formula, space group, theory, volume [Å³ per atom]
Ti2Ag3NaSe6, P31m, r2SCAN+rVV10, 22.8